DFT results

crystal & space group & case & method & kinetic barrier to dissociation of surface-bound H$_{2}$O with the r2SCAN meta-GGA [eV] & H$_{2}$O dissociation barrier starting from the gas-phase molecule at the r2SCAN level [eV] & E$_{FS}$(H$_{2}$O dissociation, adjacent fragments, r²SCAN) [eV] & H$_{2}$O adsorption energy ΔE$_{ads}$ in the molecular state from r2SCAN [eV] & TS energy for H$_{2}$O bond scission calculated with the r2SCAN meta-GGA [eV] \\
\hline
PtSnSb & P2/m & (101) surface & r²SCAN & 0.75 & 0.34 & -0.59 & -0.40 & 0.34 \\